* CaY3Pt8 (P3m1, trigonal), substitutional Ir on the Pt site (Ir_Pt) (site 2 of 4), 1 of 24 replaced: DFT (PBEsol) substitution energy E_sub 0.67 eV
* Sb2AsS2 (C2/m, monoclinic), substitutional In on the Sb site (In_Sb) (3-fold site), 1 of 12 replaced: rVV10 substitution energy E_sub 0.28 eV
* CeCoSi2 (Cmcm, orthorhombic), substitutional Ge on the Si site (Ge_Si) (3-fold site), 1 of 16 replaced: DFT (PBEsol) substitution energy E_sub 0.14 eV
* cubic antiperovskite Ca3GeO (Pm-3m), H substituting for O, 1 in 7: BEEF-vdW substitution energy E_sub 6.39 eV
* MoN (P31c, trigonal), substitutional As on the Mo site (As_Mo) (site 1 of 2), 1 of 24 replaced: HSE06 hybrid DFT (remark: doubtful: the cells may differ in a second way, such as a distortion that only some of them made, so their differences needn't come from the stated change) substitution energy E_sub 5.09 eV
* SnAs, substitutional Al on the As site (Al_As) in a sheet, 1 of 18 replaced: DFT-LDA substitution energy E_sub 1.37 eV
* orthorhombic Ba2In2O5, substitutional Cd on the In site (Cd_In) (6-fold site), 1 of 8 replaced: vdW-DF-C09 (remark: doubtful: it includes the strain energy of another functional's geometry) substitution energy E_sub 2.31 eV
* MgAuCuO4 (Imma, orthorhombic), substitutional Li on the Mg site (Li_Mg), 1 of 4 replaced: DFT (PBEsol) (remark: doubtful: it relaxed to a cell whose proportions differ from the given one's by over 8%) substitution energy E_sub 2.40 eV
* beta-Y2Si2O7, substitutional Sr on the Y site (Sr_Y), 1 of 6 replaced: BEEF-vdW substitution energy E_sub 3.88 eV
* Sc3FeC3 (Cmcm, orthorhombic), substitutional Os on the Fe site (Os_Fe), 1 of 4 replaced: r2SCAN meta-GGA substitution energy E_sub -0.90 eV
* layered LiRhO2, substitutional Mg on the Li site (Mg_Li), 1 of 13 replaced: PET-OMat-S (machine-learned potential) substitution energy E_sub -0.44 eV
* cubic CdS (F-43m, cubic), substitutional Pd on the Cd site (Pd_Cd), 1 of 16 replaced: HSE06 hybrid DFT (remark: doubtful: it includes the strain energy of another functional's geometry) substitution energy E_sub 2.51 eV
* ZrRhNiIn (F-43m, cubic), substitutional Ag on the In site (Ag_In), 1 of 8 replaced: r²SCAN+rVV10 substitution energy E_sub 1.18 eV
* Nb6FeSn2 (P31m, trigonal), substitutional Ge on the Sn site (Ge_Sn), 1 of 6 replaced: DFT (PBEsol) substitution energy E_sub -0.99 eV
* pyrite-type PdN2 (Pa-3, cubic), substitutional Zr on the Pd site (Zr_Pd), 1 of 16 replaced: MS-B86bl (remark: doubtful: it includes the strain energy of another functional's geometry) substitution energy E_sub -2.71 eV
* La2Cu2O5 (Pbam), Lu substituting for La, 1 in 8: HSE06 hybrid DFT substitution energy E_sub 0.28 eV
* RuIr3 (P-6m2, hexagonal), substitutional Pd on the Ir site (Pd_Ir) (next to 12 Ir), 1 of 27 replaced: r2SCAN meta-GGA substitution energy E_sub 0.34 eV
* Si4CGe3 (I-42m, tetragonal), substitutional P on the C site (P_C), 1 of 8 replaced: DFT-LDA (remark: doubtful: it includes the strain energy of another functional's geometry) substitution energy E_sub -0.67 eV
* chalcopyrite CuBS2, substitutional As on the B site (As_B), 1 of 10 replaced: HSE06 hybrid DFT (remark: doubtful: it includes the strain energy of another functional's geometry) substitution energy E_sub 3.11 eV
* TaW3 (P4/mmm, tetragonal), substitutional Zr on the Ta site (Zr_Ta), 1 of 8 replaced: N12 (remark: doubtful: it includes the strain energy of another functional's geometry) substitution energy E_sub 0.76 eV
* ordered Sn0.1875Ge0.1875Si0.625 (Cm, monoclinic), substitutional Ga on the Ge site (Ga_Ge) (site 1 of 3), 1 of 6 replaced: r²SCAN+rVV10 (remark: doubtful: it includes the strain energy of another functional's geometry) substitution energy E_sub 0.17 eV
* Al2O3 (Pm, monoclinic), substitutional N on the O site (N_O) (site 8 of 9), 1 of 18 replaced: DFT (PBEsol) substitution energy E_sub 5.36 eV
* AlAsSiS, substitutional In on the Al site (In_Al) in a sheet, 1 of 12 replaced: PBEsol+D3(BJ) (remark: doubtful: it includes the strain energy of another functional's geometry) substitution energy E_sub 0.72 eV
* SrSnGe (P3m1, trigonal), substitutional Bi on the Sn site (Bi_Sn), 1 of 9 replaced: HSE06 hybrid DFT (remark: doubtful: it includes the strain energy of another functional's geometry) substitution energy E_sub 0.82 eV
* LaHg2Zn (Fm-3m, cubic), substitutional In on the Zn site (In_Zn), 1 of 8 replaced: r2SCAN meta-GGA (remark: doubtful) substitution energy E_sub -0.48 eV
* Sc8CuC4 (P-1), Hf substituting for Sc (site 1 of 2), 1 in 16: DFT (PBEsol) (remark: doubtful: it relaxed to a cell whose proportions differ from the given one's by over 8%) substitution energy E_sub -0.21 eV
* Si (Ia-3, cubic), substitutional Bi atom (Bi_Si), 1 of 64 replaced: r²SCAN+rVV10 substitution energy E_sub 1.51 eV
* LiMnSb (P4/nmm), Sn substituting for Sb, 1 in 8: DFT (PBEsol) substitution energy E_sub 1.04 eV
* rhombohedral silver fulminate (AgNCO), substitutional Zn on the Ag site (Zn_Ag), 1 of 6 replaced: HSE06 hybrid DFT substitution energy E_sub 0.78 eV
* Ca3Ir2Ga (R-3c, rhombohedral), substitutional Li on the Ga site (Li_Ga), 1 of 4 replaced: rev-vdW-DF2 (remark: doubtful: it includes the strain energy of another functional's geometry) substitution energy E_sub 1.63 eV
* VNi14Ga (P4/mmm, tetragonal), substitutional Ag on the Ni site (Ag_Ni) (site 1 of 5), 1 of 28 replaced: r2SCAN meta-GGA (remark: doubtful) substitution energy E_sub 1.07 eV
* 4H-SnS2, substitutional Bi on the S site (Bi_S) (site 2 of 2), 1 of 16 replaced: r²SCAN+D3(BJ) substitution energy E_sub 2.29 eV